crystal  system  theory  remark  result
gaseous LaOF⁺  doublet, cation of: fluorooxolanthanum  ωB97X-D3(BJ)  -  harmonic frequency ω_1 (of 3 modes, lowest first) 111 1/cm; harmonic frequency ω_2 (of 3 modes, lowest first) 572 1/cm; harmonic frequency ω_3 (of 3 modes, lowest first) 609 1/cm
coherent epitaxial V film on Hf(0001)  -  RPBE  the same calculation in r2SCAN+rVV10 missed its lab check on wetting; the slab's magnetism may be an artefact  formation energy per atom of monolayer 1 relative to the unstrained bulk metal (negative = wetting) 0.65 eV; formation energy per atom of monolayer 2 relative to the unstrained bulk metal 0.35 eV; formation energy per atom of monolayer 3 relative to the unstrained bulk metal 0.48 eV; areal energy cost of depositing the first monolayer from the bulk metal (negative if favorable) 1.15 J m⁻²; −E_ads per atom for the first monolayer, relative to free atoms (positive = bound) 4.18 eV; E_buried − E_overlayer per film atom, for the first monolayer under the top substrate layer -0.05 eV
sinoite (disilicon dinitride oxide)  B–vacancy complex (B(Si)–V(N)), charge -1, spin 1/2, about C1 symmetry, nucleus: Si with 1 O at 1.62 Å and 3 N at 1.73 to 1.74 Å, 2.91 Å from the atom with the most spin  DD-PBE0 on HSE06 geometries  this charge is never the stable one  Voronoi spin population of the atom 0.008 electrons
N-site vacancy defect within a 180° ferroelectric domain wall lying in the (213̄0) plane of wurtzite AlN  IDB*-type boundary kinked every 2½ cells, advancing by displacement of its kinks, defect in the +1 charge state, 82 Å² of wall per defect  r²SCAN on r²SCAN+rVV10 geometries  not checked against measurements  domain-wall motion barrier without the defect, for the same wall area 1.027 eV